1. O interstitial near the amorphous HfO$_{2}$/amorphous InGaZn$_{4}$O$_{7}$ interface, site in a-InGaZn$_{4}$O$_{7}$ at 0.5 Å from interface no. 1, bound to 2 O in the +2 state and to 2 Hf plus 1 Zn in the -2 state: HSE06 hybrid DFT (remark: one site in one model; the defect moves or rebonds away from this site) total spin magnetisation in charge state -2 0.00 μ_B, length of the shortest bond formed by the O atom, with Hf, charge state -2 1.979 Å, IAO-based partial atomic charge on O at total charge -2 -0.87 e
2. vacant O site near the interface of (001)-oriented monoclinic ZrO$_{2}$ on amorphous SiO$_{2}$, distance from interface 2 into m-ZrO$_{2}$: 5.9 Å, site bonded to 3 zirconium atoms: HSE06 hybrid DFT (remark: one site in one model) total spin magnetisation in charge state +2 0.00 μ_B, shortest Zr–Zr internuclear distance across the vacancy with defect charge q = +2 3.68 Å
3. Si dangling bond (backed by two O and one Si) with added SH near the interface of SiO2 on Si(001) (model 2), 0.9 Å deep in a-SiO$_{2}$, measured from interface 1: HSE06 hybrid DFT (remark: one site in one model; its depth differs with its charge) total spin magnetisation in charge state 0 0.00 μ_B
4. vacant O site near the boundary between non-crystalline La$_{2}$O$_{3}$ and non-crystalline HfO$_{2}$, 0.4 Å from interface 2 in a-HfO$_{2}$, coordinated by 3 Hf and 1 La: HSE06 hybrid DFT (remark: one site in one model) total spin magnetisation in charge state +2 0.00 μ_B, minimum Hf-La distance across the vacancy (q = +2) 3.87 Å
5. regular Si-Si bond + F, near the SiO$_{2}$/Si$_{0.5}$Ge$_{0.5}$(001) interface (Si$_{0.5}$Ge$_{0.5}$ relaxed), 0.7 angstroms inside the Si$_{0.5}$Ge$_{0.5}$ from interface 2: HSE06 hybrid DFT (remark: one site in one model; the passivant doesn't stay bonded at the defect) total spin magnetisation in charge state -1 0.00 μ_B, length of the shortest bond formed by the F atom, with Si, charge state -1 1.696 Å, IAO-based partial atomic charge on F at total charge -1 -0.60 e
6. Ga DB (N_3 back-bonds) with added H, SiO$_{2}$ on polar GaN, near-interface, in the GaN, 0.6 Å away from interface 1 with SiO$_{2}$, gallium face (0001): HSE06 hybrid DFT (remark: one site in one model) total spin magnetisation in charge state 0 0.00 μ_B
7. O vacancy in the near-interface region of SiO$_{2}$ on polar-face Al$_{0.25}$Ga$_{0.75}$N, interface 2, Al$_{0.25}$Ga$_{0.75}$N (000$\bar{1}$) (N face)/amorphous SiO$_{2}$, d = 1.4 Å into the SiO$_{2}$, site bonded to 2 Si atoms: HSE06 hybrid DFT (remark: one site in one model) total spin magnetisation in charge state +2 0.00 μ_B, shortest Si–Si internuclear distance across the vacancy with defect charge q = +2 3.79 Å
8. oxygen vacancy with incorporated fluorine near the interface between amorphous Al$_{2}$O$_{3}$ and the amorphous SiO$_{2}$ beneath it, 5.2 Å deep in a-Al$_{2}$O$_{3}$, measured from interface 1: HSE06 hybrid DFT (remark: one site in one model) total spin magnetisation in charge state -1 0.00 μ_B, length of the shortest bond formed by the F atom, with Al, charge state -1 1.833 Å, IAO-based partial atomic charge on F at total charge -1 -0.49 e
9. Ge dangling bond (backed by two Si and one Ge) with added NH2 near the interface of SiO2 on relaxed Si0.25Ge0.75(001), 1.4 angstroms inside the Si$_{0.25}$Ge$_{0.75}$ from interface 1: HSE06 hybrid DFT (remark: one site in one model; the passivant also bonds to other atoms; its depth differs with its charge) total spin magnetisation in charge state 0 0.00 μ_B
10. V_O + 2H defect close to the Al$_{2}$SiO$_{5}$/GaN(0001) interface, interface 1, GaN (0001) (Ga face)/amorphous Al$_{2}$SiO$_{5}$, d = 0.8 Å into the Al$_{2}$SiO$_{5}$: HSE06 hybrid DFT (remark: one site in one model; the passivant doesn't stay bonded at the defect; its depth differs with its charge) total spin magnetisation in charge state +4 0.00 μ_B
11. V_In near the HfO$_{2}$/In-terminated InAs(001) interface, 6.7 Å into the InAs from interface 2, the lower cation-terminated (001) face of InAs against HfO2, at a site bonded to 4 As: HSE06 hybrid DFT (remark: one site in one model; the defect moves or rebonds away from this site) total spin magnetisation in charge state 0 1 μ_B, shortest As–As internuclear distance across the vacancy with defect charge q = 0 2.48 Å, max. Hirshfeld spin per atom (In, q = 0) 0.20 μ_B
12. H interstitial adjacent to the As-terminated GaAs(001)/Al$_{2}$O$_{3}$ interface, in GaAs, 1.0 Å from interface 2 (lower As-terminated GaAs(001) face/Al$_{2}$O$_{3}$), bonded to 1 As for q = +1 and 1 As for q = -1: HSE06 hybrid DFT (remark: one site in one model) total spin magnetisation in charge state 0 1 μ_B, length of the shortest bond formed by the H atom, with As, charge state 0 1.524 Å, IAO-based partial atomic charge on H at total charge 0 0.00 e, max. Hirshfeld spin per atom (As, q = 0) 0.37 μ_B